Simulation summary

formula	space group	system	method	remark	principal ¹⁷O hyperfine value (smallest in size) [MHz]	principal ¹⁷O hyperfine value (middle in size) [MHz]	principal ¹⁷O hyperfine value (largest in size) [MHz]	core-polarization part of the isotropic ¹⁷O hyperfine coupling [MHz]
alpha-quartz silicon(IV) oxide	-	gallium–nitrogen defect pair (GaSi–NO), charge +1, spin 1/2, about C1 symmetry, nucleus: O with 2 Si at 1.58 to 1.61 Å, 3.55 Å from the atom with the most spin	HSE06	-	0.46	0.51	-5.10	1.31
m-hafnium(IV) oxide	-	oxygen-site arsenic (AsO), charge +2, spin 1/2, on the O site with 3 Hf at a mean 2.08 Å, about C1 symmetry, nucleus: O with 4 Hf at 2.13 to 2.28 Å, 2.79 Å from the atom with the most spin	HSE06	this charge is never the stable one	-13.4	-13.6	-32.2	4.84
monoclinic indium gallium zinc oxide (InGaZnO4)	#10	nitrogen–zinc defect pair (NO–ZnGa), Ga and Zn ordered in rows, charge +3, spin 1/2, on the O site with 1 Ga and 3 In at a mean 2.15 Å, about C1 symmetry, nucleus: O with 1 N at 1.34 Å, 1 Zn at 2.10 Å and 1 In at 2.32 Å, 1.34 Å from the atom with the most spin	HSE06	-	12.3	14.6	-84.9	25.4
corundum (aluminum(III) oxide)	-	aluminum-site phosphorus (PAl), charge -1, spin 1/2, about C3 symmetry, nucleus: O with 3 Al at 1.84 to 1.94 Å and 1 P at 1.88 Å, 1.88 Å from the atom with the most spin, mean of 3 alike	HSE06	-	9.17	-10.2	10.7	4.11
monoclinic hafnium zirconate (HfZrO4)	#7	zirconium-site lanthanum (LaZr), polar orthorhombic phase, Hf and Zr in alternate (001) planes, charge +1, spin 1, about C1 symmetry, nucleus: O with 1 O at 2.08 Å, 1 Hf at 2.09 Å, 1 Zr at 2.13 Å and 1 La at 2.31 Å, 5.24 Å from the atom with the most spin	HSE06	a lower, rearranged state exists; the defect's images may have set the spin's place	13.9	14.2	-117	37.8
rutile (titanium(IV) oxide)	-	titanium-site tungsten (WTi), charge +1, spin 1/2, about D2h symmetry, nucleus: O with 3 Ti at 1.94 to 1.97 Å, 4.62 Å from the atom with the most spin, mean of 4 alike	HSE06	-	0.00	-0.13	-1.34	0.04
zircon-type hafnium(IV) silicate	-	oxygen-site nitrogen (NO), charge +3, spin 1, about C1 symmetry, nucleus: O with 1 Si at 1.63 Å and 2 Hf at 2.14 to 2.26 Å, 2.5 Å from the atom with the most spin	HSE06	this charge is never the stable one; a lower, rearranged state exists	-4.06	-4.10	-19.0	3.81
zinc monoxide (ZnO)	-	zinc-site cobalt (CoZn), charge 0, spin 3/2, about C3v symmetry, nucleus: O with 3 Zn at 1.97 Å and 1 Co at 1.99 Å, 1.99 Å from the atom with the most spin, mean of 4 alike	HSE06	-	-9.82	-10.1	-16.7	2.34
bixbyite In2O3	Ia-3	Na on In's site, charge -1, spin 1/2, on the In site with 6 O at a mean 2.18 Å, about C1 symmetry, nucleus: O with 4 In at 2.17 to 2.24 Å, 2.68 Å from the atom with the most spin	HSE06	this charge is never the stable one	5.74	6.14	-29.8	10.0